GaAs (gallium(III) arsenide), O dopant on an As site adjacent to a Ga-on-As antisite defect, charge 0, spin 1/2, about C1 symmetry, nucleus: As with 4 Ga at 2.45 to 2.50 Å, 4.04 Å from the atom with the most spin / PBEsol on HSE06 geometries / ⁷⁵As nuclear quadrupole coupling constant: 17.3 MHz / N↑ − N↓ in the atom's Voronoi cell: 0.059 electrons